G0W0 from HSE06 run on Rb4MoS5 (P21), start: HSE06 finished: minimum direct energy gap E_g from HSE06-based G₀W₀ = 1.98 eV, minimum direct gap minus fundamental gap (G0W0 on HSE06) = 0.08 eV
G0W0 from HSE06 run on (NO2)Zr6(SO4)5F15 (P1), start: HSE06 finished: minimum direct energy gap E_g from HSE06-based G₀W₀ = 6.82 eV, minimum direct gap minus fundamental gap (G0W0 on HSE06) = 0.01 eV
G0W0 from HSE06 run on Cr3W2O15 (I-4), start: HSE06 finished: minimum direct energy gap E_g from HSE06-based G₀W₀ = 4.54 eV, minimum direct gap minus fundamental gap (G0W0 on HSE06) = 0.00 eV
G0W0 from HSE06 run on Na15Sn4IO18F2 (P2), start: HSE06 finished: minimum direct energy gap E_g from HSE06-based G₀W₀ = 3.54 eV, minimum direct gap minus fundamental gap (G0W0 on HSE06) = 0.00 eV